Calculated properties

According to r2SCAN+rVV10, the etch step I(g) → I (on its neighbour Ge), with the surface's Ge-Ge (the named bond) parted, which frees GeI3 (the first reaction of I• near the Ge-Ge back bond of (*Ge)GeI3) on Ge(111) covered by 1 ML H (one per top Ge atom) (lateral cell area of 1.25 nm²) has a product-state length of the new Ge-I bond of 2.61 angstrom.
At the r2SCAN on HSE06 geometries level, the In–N complex (In_Hf–N_O) in monoclinic hafnium dioxide (charge -1, spin 1/2, on the O site with 3 Hf at a mean 2.08 Å, about C1 symmetry, nucleus: O with 4 Hf at 2.14 to 2.26 Å, 2.99 Å from the atom with the most spin) (remark: this charge is never the stable one; in a test radical the isotropic part was over 25% off the all-electron value) shows a Fermi contact hyperfine coupling a_iso of ¹⁷O of -5.67 MHz and an anisotropic ¹⁷O hyperfine coupling constant b (A∥ = a + 2b) of -2.55 MHz.
According to HISS, one C atom replacing Si in the vicinity of the SiO2/4H-SiC(11-20) interface (2.0 Å from interface 2 in a-SiO2, coordinated by 1 C and 3 O) (remark: one site in one model; not converged with the cell's size; the same calculation in HSE06 missed its lab check) has a defect level (0/-2) above EV of 4H-SiC of 3.60 eV.
At the HSE06//r2SCAN+rVV10 level, the reaction O(surface) + H2S(g) → S(surface) + H2O(g) on initially bare tetragonal SrTiO3(001), TiO2-ended, after replacing 7.4 O per nm² by S (1.21 nm² cell) (remark: not checked against measurements; a rebuilt layer, which a real surface needn't reach) shows a cumulative average reaction energy up to this coverage, starting from zero of 0.03 eV and an average reaction energy from 5.0 per nm² to this coverage of 0.49 eV.
At the r2SCAN+rVV10 with HSE06 band edges level, Al at an interstitial site in zinc blende cadmium(II) telluride (remark: a lower state may be missing; a charge may not be stable; the guest may have taken a host atom's site) shows a ZPL (h⁺ capture at q = +1) of 0.80 eV, a relaxation energy E_rel (hole capture, initial charge +1) of 0.30 eV, an average vibrational quantum for hole capture by a center of charge +1 of 25 meV, a classical hole capture barrier (q = +1) of 0.20 eV and an emission FWHM at 300 K for hole capture in charge state +1 of 0.31 eV.
At the HSE06 ΔSCF on r2SCAN+rVV10 geometries level, a C atom (bonded to 2 H, C and S) of intact adsorbed EtSH on clean α-Al2O3(1-102) slab (adsorbed at a surface density of 0.82 × 10¹⁴ per cm²) (remark: not checked against measurements; at best metastable, as a reacted form is lower) shows a C 1s XPS binding-energy shift relative to C bonded to 2 H, C and S in gas-phase C2H5SH of -0.15 eV.
At the rev-vdW-DF2 level, atomic W adsorbed on Si-terminated tetragonal WSi2(112) precovered with 4.8 CH per nm² (simulation cell of 1.24 nm² in the surface plane) (remark: this method missed its lab check on clean surfaces; the layer rearranges into a higher form than its reference, and a lower one may exist) shows a formation energy referenced to solid W of 1.15 eV and a change in adsorption energy relative to the clean surface (positive = weaker binding) of -0.30 eV.
According to RPBE on r2SCAN+rVV10 geometries, a polar Pca2_1 ZrO2(001) slab between the (110) faces of two molybdenum electrodes shorted together (8 cation planes thick, bcc Mo strained to fit the film, abrupt single-domain model, polarization counted from cubic fluorite, with 1/2 O added and 1/2 H added for each outermost cation at its top interface, polarized away from the top interface) (remark: not checked against measurements) has a change in the top electron barrier on going from the stoichiometric to the off-stoichiometric interface of -0.16 eV.
According to r2SCAN-D4//rev-vdW-DF2, solid Mn(hmds)2(thf)2 (molecular crystal, space group P21/c, Z = 4 in the primitive cell) (remark: the same calculation in rev-vdW-DF2 missed its lab check on differences between like compounds) has a vibrationless sublimation energy Δ_subE at 0 K of 135.7 kJ/mol, a subl. enthalpy (298 K, ΔE_static − 2RT approximation) of 130.7 kJ/mol and a ΔE_disp (D4 part of the static sublimation energy) of 95.3 kJ/mol.
At the DFT-HSE06 level, Pt on Si's site next to Te on Si's site in diamond cubic Si (Fd-3m) (net spin 0 μB at charge +2 and 1 μB at charge +1) shows a (2+/+) defect level above the top of the valence band of 0.25 eV and a (2+/+) defect level below the bottom of the conduction band of 0.89 eV.
At the DD-PBE0 on HSE06 geometries level, the B–Ga complex (B_Si–Ga_Si) in 4H-carborundum (P63mc, #186) (4H polytype, charge -1, spin 1/2, on the hexagonal site of Si and the hexagonal site of Si, about C1 symmetry, nucleus: Ga with 4 C at 1.98 to 2.15 Å, part of the defect, 2.15 Å from the atom with the most spin) shows an e²qQ/h for ⁶⁹Ga of 44.9 MHz and a site spin magnetisation (Voronoi-cell integration) of 0.061 electrons.
At the DFT-r2SCAN level, an O atom (bonded to 4 Zn; 3.72 Å from the defect) at an O vacancy holding two H (charge 0; as two H on metals; the missing O was bonded to 4 Zn; nearest metals Zn at 2.0 Å, Zn at 2.1 Å, Zn at 2.4 Å, Zn at 2.8 Å and Zn at 2.9 Å) in amorphous Ga-Zn-O with Ga:Zn = 1:5 (remark: such values missed their lab check; a learned potential made the glass; includes a lasting rearrangement of the glass) shows a ¹⁷O QCC (C_Q) of -2.36 MHz and an electric field gradient asymmetry parameter of 0.16.
According to LAK on r2SCAN geometries, an O atom (bonded to 3 Ga; 3.33 Å from the defect) at an O vacancy (charge +2; the missing O was bonded to 4 Ga; nearest metals Ga at 2.1 Å, Ga at 2.1 Å, Ga at 2.3 Å, Ga at 2.4 Å and Ga at 3.1 Å) in amorphous Ga2O3 (remark: such values missed their lab check; a learned potential made the glass) has a ¹⁷O QCC (C_Q) of 4.11 MHz.
At the r2SCAN+rVV10 level, the reaction H2S(g) → SH* + H* (dissociative adsorption; SH goes to the In atom and H to the As atom) at two bonded surface atoms (bare In and bare As) on adsorbate-free InAs(110) (1.57 nm² slab cell) (remark: this method missed its lab check on barriers) shows an Ea (relative to the adsorbed state) of 0.98 eV, a transition-state energy relative to the separated reactants of 0.18 eV and a reverse reaction barrier of 1.01 eV.
According to r2SCAN + Landauer transport, F at a (10-13)[1-210] STGB in hcp Ru (occupying Ru lattice sites, 1.5 solutes per nm²) (remark: this method missed its lab check on pure metals' clean boundaries; may not be converged) has an excess specific resistance relative to the clean boundary of 0.102 fΩ m², a specific resistance of 0.420 fΩ m², a mean probability of electron backscattering at the interface of 42.6 % and a Landauer conductance per unit area of 1.014 ×10¹⁵ S/m².
According to binary-encounter-Bethe (BEB) theory on G0W0 levels//ωB97X-D3(BJ), gaseous ZnCl(dmae) (name: chloro(2-dimethylaminoethoxo)zinc) (remark: not checked against measurements) has a ⟨σ_ion v⟩ for Maxwellian electrons at kT_e = 2 eV of 4.4e-16 m³/s, a ⟨σ_ion v⟩ for Maxwellian electrons at kT_e = 3 eV of 3.7e-15 m³/s, a ⟨σ_ion v⟩ for Maxwellian electrons at kT_e = 5 eV of 2.4e-14 m³/s and a ⟨σ_ion v⟩ for Maxwellian electrons at kT_e = 10 eV of 1.3e-13 m³/s.
At the r2SCAN+rVV10 level, yttrium-doped Hf0.5Zr0.5O2 in the polar Pca2_1 phase, Y on 12.5% of cation sites with compensating V_O on 3.12% of O sites (Hf14Zr14Y4O62 SQS (one configuration), (001) film strained biaxially by +2%, collective polarization reversal with role reversal of polar and spacer layers) (remark: this method missed its lab check; real films switch at far lower fields) shows an intrinsic coercive field from max. dE/dP along the path, forward switching of 4.4 MV/cm and a backward intrinsic coercive field (maximum-slope estimate from the switching path) of 2.4 MV/cm.
At the DFT-HSE06 level, a Si dangling bond (backed by three Si, a centre of the Pb family) near the interface of SiO2/Si(110) interface (0.8 Å into the Si from interface 2, total charge 0, reaction: Si• + H2 → Si-H + H) (remark: one path at one site in one model; this method missed its lab check) shows an asymptotic reaction energy (separated reactants to separated products) of 1.23 eV.
According to HISS, S on O's site near the interface of amorphous HfO2 on monolayer MoS2 (0.9 Å into the amorphous HfO2 from interface 2, at a site bonded to 3 Hf) (remark: one site in one model; a metastable level in HSE06; includes a wider rearrangement of the stack; not converged with the cell's size; the same calculation in HSE06 missed its lab check) has a thermodynamic charge transition level ε(+4/+3) relative to the valence band maximum of monolayer MoS2 of 1.55 eV.
According to TASK on r2SCAN geometries, GaAlAs2 (P-4m2) with Se on 1.56% of the As sites (3.4×10²⁰ cm⁻³) (ordered alloy, periodic array of neutral dopants, at the undoped r2SCAN lattice, no spin-orbit coupling) (remark: the same calculation in HSE06 missed its lab check; the sampled k-points may miss some valleys) has a height of the Fermi level above the valence band top of 2.334 eV, a m*_opt (electrons) of 0.282 m₀ and an unscreened free-carrier plasma energy of 1.29 eV.
At the PBEsol (partly with r2SCAN force constants) + T-matrix and Boltzmann transport level, Br replacing O in wurtzite zinc(II) oxide (P63mc, #186) (defects of charge +1 at 1×10²⁰ cm⁻³, no scattering by free electrons or holes, mean over crystal directions) (remark: the same calculation in r2SCAN missed its lab check on dopants that give free carriers; the defect's scattering is probably a little low) shows a κL (300 K, boundary MFP 20 nm) of 8.32 W m⁻¹ K⁻¹, a κL (300 K, boundary MFP 100 nm) of 14.3 W m⁻¹ K⁻¹ and a κL (300 K, boundary MFP 1000 nm) of 21.2 W m⁻¹ K⁻¹.
According to RPBE on r2SCAN geometries, Ir replacing C in hafnium monocarbide (Fm-3m, #225) (remark: not checked against measurements) has a solution energy of Ir relative to bulk Ir and diamond of 5.27 eV.
According to DFT-r2SCAN, He at an interstitial site in tungsten monocarbide (P-6m2, #187) (p(He) = 1 bar, compound formation neglected) (remark: not checked against measurements) has a log10 of the equilibrium concentration of dissolved He in atoms per host atom at 100 °C of -79.7, a log10 of the equilibrium concentration of dissolved He in atoms per host atom at 400 °C of -47.1 and a log10 of the equilibrium concentration of dissolved He in atoms per host atom at 800 °C of -32.1.
At the ωB97M-V/SMD//B3LYP-D4 level, the aqueous cleavage of the Si-N bond of Si(OH)3-NHSi(OH)3 (a cluster model of silicon nitride) by HF with H3PO4 (3 further explicit waters, etchant at 1 mol/L, its parts already together, associative path) (remark: this method missed its lab check; rough, as its top isn't a saddle; ωB97M-V's Si-N barriers are far below those from measured etch rates) shows an effective activation Gibbs energy at 25 °C (maximum rise above the lowest preceding minimum, reactants included) of 27.6 kJ/mol and a log10 of the Eyring rate constant per bond (s⁻¹) at 25 °C and 1 M preassociated etchant of 8.0.
At the r2SCAN+rVV10 level, a surface In atom (bonded to 4 O, and to Cl of the adsorbate; 1.6 Å below the adsorbate-free surface's top heavy atom) beside reacted HfCl4 (split into Cl3Hf (on In and O) and Cl (on In)) on hydroxylated bixbyite In2O3(111), with 3.4 bridging OH per nm² (coverage 0.56 per nm²) (remark: other products may be lower) shows an In-O bond length (min) of 2.10 angstrom, a max. In-O bond distance of 2.31 angstrom and a r(In_surf–Cl_ads) of 2.44 angstrom.
According to r2SCAN-D4/SMD//B3LYP-D4, the aqueous-phase H2O2/NH3 oxidation of the Si–Si bond in a SiH2F-SiH3 cluster representing silicon (1 mol dm⁻³ preassociated etchant, 3 further water molecules treated explicitly, oxidation in more than one elementary step) (remark: this method missed its lab check) has a Gibbs free energy of the reactant complex relative to the separated reactants at 25 °C of 19.0 kJ/mol, a free energy of TS1 with respect to the isolated reactants at 25 °C (Si–O formation with 2 H transfers) of 16.1 kJ/mol, a Gibbs free energy of the intermediate (adduct) relative to the separated reactants at 25 °C of -5.6 kJ/mol, a free energy of the second transition state (Si–O bond forming, Si–Si and O–O bonds breaking, hydrogen transfer) with respect to the isolated reactants at 25 °C of -8.2 kJ/mol and a Gibbs free energy change from the separated reactants to the product complex at 25 °C of -518.3 kJ/mol.
At the rev-vdW-DF2 level, atomic O on O-precovered Rh(211) (7.9 O/nm²) (simulation cell of 1.78 nm² in the surface plane) (remark: the layer rearranges into a higher form than its reference, and a lower one may exist) shows a nearest-neighbour O_ads–Rh_surf distance of 1.97 angstrom.
At the DFT-HSE06 level, Cl on O's site next to Ge on Zr's site in monoclinic ZrO2 (P21/c) (charge 0, spin 1/2, on the O site with 3 Zr at a mean 2.09 Å, about C1 symmetry, nucleus: O with 3 Zr at 2.11 to 2.19 Å, 2.49 Å from the atom with the most spin) (remark: this charge is never the stable one) shows a Np↑ − Np↓ in the atom's PAW sphere of 0.027 electrons.
According to HISS, an O vacancy near the interface of HfO2/SiO2 on Si(001) (model 2) (2.0 Å into the amorphous HfO2 from interface 3, the second interface of SiO2 with HfO2, at a site bonded to 3 Hf, Fermi level at the VBM of Si, against O2 molecules) (remark: one site in one model; a nearby site is lower; a lower state of another sort isn't counted; not checked against measurements) has a ΔHf (q = +1) of 6.01 eV.
At the DFT-r2SCAN level, an O atom (bonded to 2 In and 1 Ga; 3.04 Å from the defect) at an O vacancy (charge 0; the missing O was bonded to 3 In and 1 Ga; nearest metals In at 1.6 Å, In at 2.0 Å, Ga at 2.4 Å, In at 2.4 Å and In at 3.7 Å) in amorphous In-Ga-O with In:Ga = 1:1 (remark: such values missed their lab check; a learned potential made the glass) shows a ¹⁷O QCC (C_Q) of 5.19 MHz and an electric field gradient asymmetry parameter of 0.51.
At the r2SCAN molecular dynamics level, a PKA on the Ga sublattice of gallium(III) nitride (P63mc, #186) (wurtzite, PKA bonded to 4 N, 192-atom supercell at 0 K, recoil along [-0.52 1 -0.48 0.13], 41° from the nearest bond direction, impact parameter 0.5 Å to the Ga atom 3.2 Å ahead) (remark: not checked against measurements) shows an Ed (any lasting lattice damage) of 44.8 eV and a TDE for Frenkel pair production (PKA or any other atom) of 44.8 eV.
According to HSE06 on r2SCAN geometries, an In atom (bonded to 5 O at 2.05 to 2.49 Å) in amorphous In-Ga-O with In:Ga = 2:1 (non-defective cell, melt-quench realization 6) (remark: such values missed their lab check, which had only other elements; a learned potential made the glass) has a ¹¹⁵In NQCC (C_Q) of 182 MHz.